Computed values

| Crystal | System | Functional | Remark | Result |
|---|---|---|---|---|
| sublimation Zn2(C7H16NO)2(Et)2(s) → Zn2(C7H16NO)2(Et)2(g) (C7H16NO has SMILES CN(C)CCC(C)(C)[O-]) | molecular solid crystallizing in P21/c, primitive cell containing 2 formula units | PBE0-D4//rev-vdW-DF2 | the same calculation in rev-vdW-DF2 missed its lab check on differences between like compounds | static sublimation energy (no vibrations) 107.3 kJ/mol; sublimation enthalpy at 298 K 103.6 kJ/mol; D4 dispersion part of the static sublimation energy 122.7 kJ/mol |
| transfer of NbOCl3 from the crystal to the gas phase | chain-type crystal, SG P-421m, 4 f.u./primitive cell | rev-vdW-DF2 | this method missed its lab check on differences between like compounds; this functional's sublimation energies depend on the pseudopotentials | static sublimation energy (no vibrations) 120.8 kJ/mol; sublimation enthalpy at 298 K 116.7 kJ/mol |
| solid C2H4Cl6Ge2 (SMILES [Cl][Ge]([Cl])([Cl])[CH2][CH2][Ge]([Cl])([Cl])[Cl]) | molecular solid, P21/c, 2 f.u. per primitive cell, assumed isostructural with the silicon analogue | PBE0-D4//rev-vdW-DF2 | the same calculation in rev-vdW-DF2 missed its lab check on differences between like compounds | static sublimation energy (no vibrations) 92.6 kJ/mol; sublimation enthalpy at 298 K 88.1 kJ/mol; D4 dispersion part of the static sublimation energy 103.1 kJ/mol |
| sublimation 1/4 Cu4(C6H15SSi)4(s) → CuC6H15SSi(g) (C6H15SSi has SMILES CC(C)(C)[Si](C)(C)[S-]) | molecular solid crystallizing in P-1, primitive cell containing 2 formula units | rev-vdW-DF2 | this method missed its lab check on differences between like compounds; this functional's sublimation energies depend on the pseudopotentials | static sublimation energy (no vibrations) 262.1 kJ/mol; sublimation enthalpy at 298 K (estimated as the static energy minus 2RT) 257.2 kJ/mol |
| the sublimation 1/2 Al2(OtBu)6(s) → AlC12H27O3(g) | molecular crystal, space group P-1, 1 formula unit per primitive cell, hypothetical packing copied from the In analogue, an ordered model of a disordered crystal | PBE0-D4//rev-vdW-DF2 | the same calculation in rev-vdW-DF2 missed its lab check on differences between like compounds | static sublimation energy (no vibrations) 198.9 kJ/mol; sublimation enthalpy at 298 K 194.6 kJ/mol |
| the sublimation 2 Pr(C2H12B2N)3(s) → Pr2B12C12H72N6(g) (C2H12B2N has SMILES [BH3-][N+]([BH3-])(C)C) | chain structure, space group P21/c, 4 formula units per primitive cell | r2SCAN+rVV10//rev-vdW-DF2 | the same calculation in rev-vdW-DF2 missed its lab check on differences between like compounds | static sublimation energy (no vibrations) 187.6 kJ/mol; sublimation enthalpy at 298 K (estimated as the static energy minus 2RT) 182.6 kJ/mol |
| solid Zr(C5H5)2(Me)Cl | molecular solid with P21/c symmetry, 4-formula-unit primitive cell, idealized ordered version of a disordered crystal | PBE0-D4//rev-vdW-DF2 | the same calculation in rev-vdW-DF2 missed its lab check on differences between like compounds | static sublimation energy (no vibrations) 89.0 kJ/mol; sublimation enthalpy at 298 K (estimated as the static energy minus 2RT) 84.1 kJ/mol; D4 dispersion part of the static sublimation energy 85.7 kJ/mol |
| solid Ir(C7H5O2)(CO)2 (C7H5O2 has SMILES O=c1cccccc1[O-]) | molecular crystal, space group P21/c, 4 formula units per primitive cell, hypothetical packing copied from the Rh analogue | r2SCAN-D4//rev-vdW-DF2 | the same calculation in rev-vdW-DF2 missed its lab check on differences between like compounds | static sublimation energy (no vibrations) 114.4 kJ/mol; sublimation enthalpy at 298 K (estimated as the static energy minus 2RT) 109.4 kJ/mol; D4 dispersion part of the static sublimation energy 62.1 kJ/mol |
| solid Si12H12O18 (SMILES O1[SiH]2O[SiH]3O[SiH]4O[SiH]1O[SiH]1O[SiH](O2)O[SiH]2O[SiH]5O[SiH](O[SiH](O2)O3)O[SiH](O[SiH](O5)O1)O4) | molecular lattice, primitive orthorhombic, sp. gr. Pbca, Z = 8 | rev-vdW-DF2 | this method missed its lab check on differences between like compounds; this functional's sublimation energies depend on the pseudopotentials | static sublimation energy (no vibrations) 138.4 kJ/mol; sublimation enthalpy at 298 K (estimated as the static energy minus 2RT) 133.4 kJ/mol; energy to separate the crystal into unrelaxed molecules 144.5 kJ/mol; energy change of a free molecule on relaxing from its shape in the crystal -6.1 kJ/mol |
| sublimation 1/2 Sn2(OiPr)2Cl2(s) → SnC3ClH7O(g) | molecular solid crystallizing in P21/c, primitive cell containing 2 formula units | r2SCAN-D4//rev-vdW-DF2 | the same calculation in rev-vdW-DF2 missed its lab check on differences between like compounds; the molecule's bonding changes as it leaves the crystal | static sublimation energy (no vibrations) 151.6 kJ/mol; sublimation enthalpy at 298 K 146.6 kJ/mol |
| GeBr4 crystal | molecular solid crystallizing in P21/c, primitive cell containing 4 formula units | PBE0-D4//rev-vdW-DF2 | the same calculation in rev-vdW-DF2 missed its lab check on differences between like compounds | static sublimation energy (no vibrations) 70.8 kJ/mol; sublimation enthalpy at 298 K 65.8 kJ/mol; D4 dispersion part of the static sublimation energy 79.9 kJ/mol |
| sublimation 1/2 Al2(C2H6NO)2(Et)4(s) → AlC6H16NO(g) (C2H6NO has SMILES NCC[O-]) | molecular solid crystallizing in P21/c, primitive cell containing 2 formula units | r2SCAN+rVV10//rev-vdW-DF2 | the same calculation in rev-vdW-DF2 missed its lab check on differences between like compounds | static sublimation energy (no vibrations) 164.3 kJ/mol; sublimation enthalpy at 298 K 159.0 kJ/mol |
| sublimation Zn2(C10H24N3O)2(Et)2(s) → Zn2(C10H24N3O)2(Et)2(g) (C10H24N3O has SMILES CN(C)CC([O-])(CN(C)C)CN(C)C) | molecular solid, space group: P-1, formula units per primitive cell: 1 | r2SCAN-D4//rev-vdW-DF2 | the same calculation in rev-vdW-DF2 missed its lab check on differences between like compounds | static sublimation energy (no vibrations) 156.9 kJ/mol; sublimation enthalpy at 298 K 153.9 kJ/mol; D4 dispersion part of the static sublimation energy 104.8 kJ/mol |
| solid Mo(C5Me5)(NtBu)Cl2 | crystalline molecular solid of P212121 symmetry, 4 formula units per primitive unit cell | r2SCAN-D4//rev-vdW-DF2 | the same calculation in rev-vdW-DF2 missed its lab check on differences between like compounds | static sublimation energy (no vibrations) 102.9 kJ/mol; sublimation enthalpy at 298 K (estimated as the static energy minus 2RT) 98.0 kJ/mol; D4 dispersion part of the static sublimation energy 61.9 kJ/mol |
| solid Ti(C9H13)(C5H5)Cl2 (C9H13 has SMILES CCCCc1ccc[cH-]1) | molecular crystal, space group Pna21, 4 formula units per primitive cell, hypothetical packing copied from the Zr analogue | r2SCAN-D4//rev-vdW-DF2 | the same calculation in rev-vdW-DF2 missed its lab check on differences between like compounds | static sublimation energy (no vibrations) 118.0 kJ/mol; sublimation enthalpy at 298 K (estimated as the static energy minus 2RT) 113.0 kJ/mol; D4 dispersion part of the static sublimation energy 64.4 kJ/mol |
| solid Ru(C5H4Me)(CO)2I | molecular crystal, space group P-1, 2 formula units per primitive cell | r2SCAN-D4//rev-vdW-DF2 | the same calculation in rev-vdW-DF2 missed its lab check on differences between like compounds | static sublimation energy (no vibrations) 96.9 kJ/mol; sublimation enthalpy at 298 K 92.1 kJ/mol; D4 dispersion part of the static sublimation energy 48.9 kJ/mol |
| solid Zr(C14H20NSi2)(NMe2) (C14H20NSi2 has SMILES C[Si](C)([N-][Si](C)(C)[c-]1cccc1)[c-]1cccc1) | molecular crystal, space group P21/c, 4 formula units per primitive cell | r2SCAN-D4//rev-vdW-DF2 | the same calculation in rev-vdW-DF2 missed its lab check on differences between like compounds | static sublimation energy (no vibrations) 105.6 kJ/mol; sublimation enthalpy at 298 K (estimated as the static energy minus 2RT) 100.7 kJ/mol; D4 dispersion part of the static sublimation energy 72.2 kJ/mol |
| solid Ga(C4H10NO)(Me)2 (C4H10NO has SMILES CNCCC[O-]) | crystalline molecular solid of P21 symmetry, 2 formula units per primitive unit cell | r2SCAN-D4//rev-vdW-DF2 | the same calculation in rev-vdW-DF2 missed its lab check on differences between like compounds | static sublimation energy (no vibrations) 115.2 kJ/mol; sublimation enthalpy at 298 K 110.0 kJ/mol; D4 dispersion part of the static sublimation energy 44.2 kJ/mol |
| sublimation Li8(OtBu)8(s) → Li8(OtBu)8(g) | molecular solid, space group: I-4, formula units per primitive cell: 1 | rev-vdW-DF2 | this method missed its lab check on differences between like compounds; the crystal's structure is less sure, from a coarse mesh; this functional's sublimation energies depend on the pseudopotentials | static sublimation energy (no vibrations) 176.2 kJ/mol; sublimation enthalpy at 298 K 173.4 kJ/mol; energy to separate the crystal into unrelaxed molecules 179.7 kJ/mol; energy change of a free molecule on relaxing from its shape in the crystal -3.5 kJ/mol |
| solid Mo(C8H10)(CO)3 (C8H10 has SMILES Cc1cccc(C)c1) | molecular solid, P21/m, 2 f.u. per primitive cell, assumed isostructural with the chromium analogue | r2SCAN+rVV10//rev-vdW-DF2 | the same calculation in rev-vdW-DF2 missed its lab check on differences between like compounds | static sublimation energy (no vibrations) 117.5 kJ/mol; sublimation enthalpy at 298 K 111.5 kJ/mol |
| solid Ni(tmeda)(acac)2 | molecular crystal, space group Pc, 2 formula units per primitive cell | PBE0-D4//rev-vdW-DF2 | the same calculation in rev-vdW-DF2 missed its lab check on differences between like compounds | static sublimation energy (no vibrations) 104.8 kJ/mol; sublimation enthalpy at 298 K (estimated as the static energy minus 2RT) 99.9 kJ/mol; D4 dispersion part of the static sublimation energy 121.6 kJ/mol |
| Hf(BH4)4 crystal | molecular crystal, SG P-43m, 1 f.u./primitive cell, hypothetical structure modeled on the Zr analog | rev-vdW-DF2 | this method missed its lab check on differences between like compounds; the crystal has an imaginary mode; this functional's sublimation energies depend on the pseudopotentials | static sublimation energy (no vibrations) 65.5 kJ/mol; sublimation enthalpy at 298 K 61.3 kJ/mol; energy to separate the crystal into unrelaxed molecules 67.6 kJ/mol; energy change of a free molecule on relaxing from its shape in the crystal -2.1 kJ/mol |
| the sublimation 2 ZnCl2(s) → Zn2Cl4(g) | framework structure, space group Pna21, 4 formula units per primitive cell | r2SCAN-D4//rev-vdW-DF2 | the same calculation in rev-vdW-DF2 missed its lab check on differences between like compounds | static sublimation energy (no vibrations) 204.1 kJ/mol; sublimation enthalpy at 298 K 199.2 kJ/mol |
| sublimation Al2(C6H9F3NO)2(Me)4(s) → Al2(C6H9F3NO)2(Me)4(g) (C6H9F3NO has SMILES CC(C)(C)N=C([O-])C(F)(F)F) | molecular solid with P21/c symmetry, 2-formula-unit primitive cell, idealized ordered version of a disordered crystal | PBE0-D4//rev-vdW-DF2 | the same calculation in rev-vdW-DF2 missed its lab check on differences between like compounds | static sublimation energy (no vibrations) 101.6 kJ/mol; sublimation enthalpy at 298 K (estimated as the static energy minus 2RT) 96.6 kJ/mol; D4 dispersion part of the static sublimation energy 121.7 kJ/mol |